Calculated properties

Calculations on Mn2SbBi (R-3m) with HSE06 yield an enthalpy of formation of -0.11 eV atom⁻¹.
Calculations on As2Co2Zr (P-3m1, #164) (at the lattice parameters of ZrCo2P2) with PBEsol+DMFT yield a largest local d moment surviving at long times in the paramagnet of 0.140 Bohr magnetons, a maximum equal-time d-shell moment of 1.366 Bohr magnetons and a QP mass enhancement of 1.251.